Al₆BP₇ [R3m] was studied in hybrid DFT (HSE06), where its calculated direct band gap equals 1.822 eV and its harmonic average of the effective mass of holes over crystal directions equals 0.387 mₑ.

Pt₃S₈Sn [C2/m] was studied in HSE06+D3(BJ), where its calculated direct band gap equals 1.661 eV.

ordered Cd₀.₂₅Hg₀.₇₅Te [R3m] was studied in hybrid DFT (HSE06), where its calculated direct band gap equals 0.203 eV.

Within DFT (r2SCAN), AsAuO₂ [P2₁/m] (biaxially strained by +0.8% in the (001) plane) (remark: doubtful: this method may have relaxed the cell to another structure than the given one) is found to have a calculated direct band gap of 2.174 eV.

MgPb₄Se₂Te₃ [R3m] was studied in DFT (r2SCAN), where its calculated direct band gap equals 1.195 eV.

CdMg₂Se₅Zn₂ [R3m] was studied in HISS+SOC, where its calculated direct band gap equals 2.532 eV.

Within DFT-PBEsol, cristobalite-type NOP [I2₁2₁2₁] is found to have a calculated direct band gap of 5.549 eV.

Within DD-r²SCANH, Bi2VSbO8 [I-4] (at 5 GPa) is found to have a calculated direct band gap of 3.798 eV.

Cl₆Cs₂LuNa double perovskite [Fm3̄m] was studied in RS-DDH, where its calculated direct band gap equals 8.261 eV.

Within GW (G0W0@HSE06), Ba₂O₇Ta₂ [Imma] is found to have a calculated direct band gap of 5.253 eV.

Al₂BP₃ [P3m1] (P = 4.5 GPa) was studied in DFT-PBEsol, where its calculated direct band gap equals 1.317 eV.

HgSnF6 [R-3] (on the lattice of HgPbF6) was studied in DFT (LDA), where its calculated direct band gap equals 2.289 eV.

ordered Si₀.₅Ge₀.₁₂₅Sn₀.₃₇₅ [P4̄3m] was studied in TM (remark: doubtful: the gap is so narrow that the bands may be crossed or inverted), where its calculated direct band gap equals 0.538 eV.

BSe [Fmm2] was studied in HSE06+D3, where its calculated direct band gap equals 4.098 eV.

Within DD-RSH-CAM, ZnAlPS [R3m] is found to have a calculated direct band gap of 3.523 eV.

Within DFT-PBEsol, At₃CsRb₂ [P3̄m1] (biaxially strained by -0.5% in the (0001) plane) is found to have a calculated direct band gap of 2.995 eV.

Within hybrid DFT (HSE06), B₃Ga₅P₈ [R3m] (constrained to the Ga₅B₃As₈ lattice) is found to have a calculated direct band gap of 1.420 eV.

Within evGW@r²SCAN, O₉SnSr₃Ti₂ [P3̄m1] (-2.4% [112̄0] uniaxial strain) is found to have a calculated direct band gap of 5.576 eV.

Within evGW0@r²SCAN, Ba₂Cl₂MgTe₂ [I4/mmm] is found to have a calculated direct band gap of 3.495 eV.

Within HSE03, SbSAt [P21/m] is found to have a calculated direct band gap of 1.831 eV and a harmonic average of the effective mass of holes over crystal directions of 1.389 mₑ.

Within hybrid DFT (HSE06), Ge₂O₆ScTa [Amm2] is found to have a calculated direct band gap of 4.296 eV.

Within hybrid DFT (HSE06), ordered In₀.₅Al₀.₅N [P3m1] (biaxially strained by +0.5% in the (112̄0) plane) is found to have a calculated direct band gap of 2.025 eV. In experiments on In0.5Al0.5N (alloy, wurtzite, P63mc), the optical gap is 2.56 eV (film, sputtered on sapphire, degenerate n-type 10^20-10^21 cm-3, Burstein-Moss shifted).

Ga3AlAs2Sb2 [Pmm2] was studied in evGW@r²SCAN, where its calculated direct band gap equals 1.019 eV.

MgPb₂SSe₂ [P3m1] was studied in B3LYP (remark: doubtful: this method may have relaxed the cell to another structure than the given one), where its calculated direct band gap equals 1.970 eV.